[HSE12s] Hf4CN3 (space group P4/mmm), (110) surface, 9.1 Å film: calculated energy gap = 0.00 eV
[HSE06] Zn6S5Te (space group C2): calculated energy gap = 2.70 eV
[HSE06] (1 0 0)-oriented YCuBC surface (space group P4/nmm), 3.5 Å film: calculated energy gap = 0.00 eV
[LDA] CaVGe3 (space group P63/mmc), (10-10) surface, 21.3 Å film: calculated energy gap = 0.00 eV
[optB86b-vdW] BaMo3Te3 (space group P63/m): calculated energy gap = 0.00 eV
[HSE06] (1 0 1)-oriented TlAlPo2 surface (space group I4/mcm), 8.1 Å film: calculated energy gap = 1.56 eV
[MS0] TiNb (space group Pm-3m): calculated energy gap = 0.00 eV
[HISS] MgCo5Ga4 (space group P4/mmm): calculated energy gap = 0.00 eV
[HISS] (1 1 0)-oriented Sc2CrF8 surface (space group C2/m), 15.3 Å film: calculated energy gap = 5.19 eV
[r2SCAN+SOC] ScHf5C6 (space group C2/m), (010) surface, 9.8 Å film: calculated energy gap = 0.00 eV
[r²SCAN] AlSiO3 (space group P-31m): calculated energy gap = 4.33 eV
[rVV10] ZrTe2 (space group Cmc2_1): calculated energy gap = 0.00 eV
[LDA] (1 0 1)-oriented Ni5Cu surface (space group P4/mmm), 9.6 Å film: calculated energy gap = 0.00 eV
[optB88-vdW] CdHg4SSe4 (space group Imm2): calculated energy gap = 0.00 eV
[BEEF-vdW] (1 0 0)-oriented Ni2ZrGe2 surface (space group I4/mmm), 7.6 Å film: calculated energy gap = 0.00 eV
[SG4] (1 1 0)-oriented Ti3MoNi2 surface (space group P4/mmm), 6.6 Å film: calculated energy gap = 0.00 eV